Calculated properties

Ba5AuZn4 (space group P4/mmm), +1.5% axial strain along [100] at fixed cross-section
functional: GGA-PBEsol
electronic DOS in a window of about ±0.2 eV centered on the Fermi energy: 0.867 states/eV per atom
E(ε) − E(0): 1.070 meV/atom
stress along the uniaxial loading direction (positive for tension): 0.632 GPa

In2Ga3P5 (space group Imm2), biaxially strained by -0.8% in the (100) plane
functional: DD-RSH-CAM
theoretical VBM–CBM gap: 2.07 eV
experiment: Ga0.6In0.4P (alloy, F-43m): optical gap 1.85 eV (continuous film 3-3.5 nm thick on GaP(111), ion-implanted and annealed, light absorption edge extrapolation)